First-principles data

HSE06 on r2SCAN geometries predicts that a Zn atom (neighbours O at 1.89, 1.92, 1.95 and 2.08 Å; nearest metal Ga at 3.15 Å; 2.8 Å from the defect) at interstitial H (charge 0; as H on metal; nearest metals Zn at 1.7 Å, Ga at 2.1 Å, Zn at 2.8 Å, Ga at 3.2 Å and In at 3.4 Å) in a-InGaZnO4 (cooling rate 3 K/ps) (remark: a learned potential made the glass; this form is never the stable one in HSE06) has a spin-up minus spin-down s-electron count in the atomic PAW sphere of -0.001 electrons, a p-orbital spin population in the atom's PAW sphere of -0.001 electrons and a local d spin magnetization in the PAW sphere of 0.000 electrons.
HSE06 on r2SCAN geometries predicts that an O atom (neighbours Ga at 1.89 Å (which has 3 O), Ga at 1.91 Å (4 O), In at 2.18 Å (6 O), Zn at 2.45 Å (5 O); 3.21 Å from the defect) at an O vacancy holding one H (charge 0; as H on metal; the missing O was bonded to 3 Ga; nearest metals Ga at 1.9 Å, Ga at 1.9 Å, Ga at 2.0 Å, Ga at 3.3 Å and Ga at 3.3 Å) in amorphous indium gallium zinc oxide with an atomic ratio of In:Ga:Zn = 1:3:2 (remark: a learned potential made the glass; it may ionize in a larger cell; this form is never the stable one in HSE06) has a spin-up minus spin-down s-electron count in the atomic PAW sphere of 0.010 electrons and a p-orbital spin population in the atom's PAW sphere of 0.051 electrons.
LAK on r2SCAN geometries predicts that an O atom (neighbours Ga at 1.86 Å (which has 4 O), Ga at 1.91 Å (3 O), In at 2.13 Å (5 O); 2.87 Å from the defect) at an O vacancy (charge +1; the missing O was bonded to 2 Ga and 1 Zn; nearest metals Ga at 1.8 Å, Zn at 2.0 Å, In at 2.5 Å, Ga at 3.0 Å and Zn at 3.2 Å) in amorphous In-Ga-Zn oxide (In:Ga:Zn = 2:3:1) (remark: a learned potential made the glass; it may ionize in a larger cell; this form is never the stable one in HSE06) has a spin-up minus spin-down s-electron count in the atomic PAW sphere of 0.011 electrons and a p-orbital spin population in the atom's PAW sphere of 0.048 electrons.
r2SCAN meta-GGA predicts that an In atom (neighbours O at 2.13, 2.14, 2.14, 2.14, 2.21 and 2.33 Å; nearest metal Ga at 3.14 Å; 4.87 Å from the defect) at an O vacancy (charge +1; the missing O was bonded to 1 In and 2 Ga; nearest metals Ga at 1.7 Å, In at 1.9 Å, Ga at 2.3 Å, Ga at 3.2 Å and Ga at 3.4 Å) in In-Ga-O in the amorphous phase (In:Ga at. ratio 1:5) (remark: a learned potential made the glass; this form is never the stable one in HSE06) has a spin-up minus spin-down s-electron count in the atomic PAW sphere of 0.002 electrons, a p-orbital spin population in the atom's PAW sphere of 0.001 electrons and a local d spin magnetization in the PAW sphere of 0.001 electrons.
HSE06 on r2SCAN geometries gives an O atom (neighbours Ga at 1.87 Å (which has 4 O), Ga at 1.96 Å (3 O), Zn at 2.05 Å (4 O), Zn at 2.08 Å (4 O); 2.88 Å from the defect) at an O vacancy (charge +1; the missing O was bonded to 1 Ga and 2 Zn; nearest metals Ga at 1.7 Å, Zn at 2.0 Å, Zn at 2.1 Å, Zn at 2.9 Å and Zn at 3.8 Å) in Ga-Zn-O in the amorphous phase (Ga:Zn at. ratio 1:1) (remark: a learned potential made the glass; this form is never the stable one in HSE06) a spin-up minus spin-down s-electron count in the atomic PAW sphere of 0.004 electrons and a p-orbital spin population in the atom's PAW sphere of 0.039 electrons.
LAK on r2SCAN geometries gives an O atom (neighbours Ga at 1.83 Å (which has 4 O), Ga at 1.87 Å (4 O), Ga at 2.02 Å (6 O); 2.6 Å from the defect) at interstitial H (charge 0; as unbonded H; nearest metals Ga at 2.6 Å, Ga at 2.9 Å, Ga at 2.9 Å, Ga at 2.9 Å and Ga at 3.0 Å) in glassy Ga2O3 (remark: a learned potential made the glass; the structure isn't a minimum in HSE06; this form is never the stable one in HSE06) a spin-up minus spin-down s-electron count in the atomic PAW sphere of 0.002 electrons and a p-orbital spin population in the atom's PAW sphere of 0.035 electrons.